{"formula": "β-trisilicon tetranitride", "case": "H-for-N substitution (H_N), threefold-axis N (2c) replaced by H, charge-neutral, relaxed away from the ideal substitutional position", "xc": "PBEsol", "remark": "its small supercell probably lowers the symmetry", "shortest H–Si distance among the neighbors of H and of its initial site [Å]": 1.44, "hydrogen–silicon separation (2nd closest Si atom neighbouring H or its initial position) [Å]": 2.03, "d(H–Si) for the 3rd closest Si neighboring H or its starting site [Å]": 2.12, "shortest H–N distance among the neighbors of H and of its initial site [Å]": 2.42, "length of each of the 2nd through 3rd shortest H–N contacts, counting neighbors of H and of its unrelaxed position [Å]": 2.51}
{"formula": "4H-carborundum", "case": "H-for-C substitution (H_C), 4H polytype, H displaced from the quasi-cubic C site, q = +1", "xc": "PBEsol", "remark": "from a small supercell, whose images affect the defect strongly", "shortest H–Si distance among the neighbors of H and of its initial site [Å]": 1.58, "hydrogen–silicon separation (2nd closest Si atom neighbouring H or its initial position) [Å]": 1.72, "distance r(H–C) to the 2 nearest C atoms adjacent to H or to its site before relaxation [Å]": 2.49, "hydrogen–silicon separation for the 3rd to 4th closest Si atoms in the combined coordination environment of H and its starting site [Å]": 2.64}